r2SCAN+rVV10 run on LuAgTe2 (P3m1) finished: static dielectric constant κ = 15.0
r2SCAN run on Na2SnSe3 (Aea2) finished: ρ = 3.91 g/cc, ΔE vs. competing phases = 13 meV per atom, E_coh per atom = 3.09 eV atom⁻¹; vs measured: Na2SnSe3 (monoclinic): density 3.92 g/cm³ (experimental density)
r2SCAN run on ThOs2Ge2 (I4/mmm) finished: magnetic moment per atom = 0.00 Bohr magnetons per atom
PBEsol run on BaMg4Cd4 (I4/mmm) finished: cell volume per atom = 24.8 Å³ per atom